First-principles data

compound; system; method; remark; reaction energy for dissociation at 0 K [eV]
gas-phase dissociation TaCl5(NCMe)⁺ → TaCl4(NCMe) + Cl⁺; NCMe: acetonitrile; ωB97M-V//ωB97X-D3(BJ); not checked against measurements; 7.08
the gas-phase dissociation SbHBr⁺ → SbH⁺ + Br; -; ωB97M-V//ωB97X-D3(BJ); not checked against measurements; 2.80
anion fragmentation (Al(OH)3⁻ → Al(OH)2 + OH⁻, gas phase); -; ωB97M-V//ωB97X-D3(BJ); "not checked against measurements; the ion is at best metastable"; 3.79
gas-phase dissociation Htfac⁺ (rearranged) → CF3C(OH)CHC(O)CH2⁺ (rearranged) + H; parent molecule: trifluoroacetylacetone (enol); ωB97M-V//ωB97X-D3(BJ); not checked against measurements; 2.92
gas-phase dissociation IrCp(NH3)⁻ (rearranged) → IrCp⁻ + NH3; -; ωB97M-V//ωB97X-D3(BJ); not checked against measurements; 0.65
TeCl4⁻(g) → TeCl3⁻(g) + Cl(g); -; ωB97M-V//ωB97X-D3(BJ); not checked against measurements; 1.97
gas-phase dissociation HfCp(OH)3⁻ → Hf(OH)3⁻ + Cp; -; ωB97M-V//ωB97X-D3(BJ); "not checked against measurements; the ion is at best metastable"; 2.94
the gas-phase dissociation Sb(CF3)3⁻ → Sb(CF3)2 + CF3⁻; -; ωB97M-V//ωB97X-D3(BJ); not checked against measurements; 1.92
gas-phase dissociation AlMe2(OSiMe3)⁺ → AlMe(OSiMe3)⁺ (rearranged) + CH3; -; ωB97M-V//ωB97X-D3(BJ); not checked against measurements; 0.71
gas-phase dissociation ReO2Me⁻ → ReO2 + CH3⁻; -; ωB97M-V//ωB97X-D3(BJ); not checked against measurements; 5.59
SCl3⁻(g) → SCl2⁻(g) + Cl(g); -; ωB97M-V//ωB97X-D3(BJ); not checked against measurements; 2.63
gas-phase fragmentation of the WCl3Br2⁻ anion to Cl⁻ and neutral WCl2Br2; -; ωB97M-V//ωB97X-D3(BJ); not checked against measurements; 2.71
loss of H⁺ from gas-phase SnH2Cl2⁺ leaving neutral SnHCl2; -; ωB97M-V//ωB97X-D3(BJ); not checked against measurements; 5.82
gas-phase dissociation AlH2(nPr)⁻ → AlH2 + nPr⁻; -; ωB97M-V//ωB97X-D3(BJ); not checked against measurements; 3.55
gas-phase dissociation HfCl2(NEt2)⁺ (rearranged) → HfCl(NEt2)⁺ (rearranged) + Cl; -; ωB97M-V//ωB97X-D3(BJ); not checked against measurements; 5.01
bond cleavage in isolated Nb(OH)4⁻ giving Nb(OH)3⁻ + OH; -; ωB97M-V//ωB97X-D3(BJ); not checked against measurements; 4.58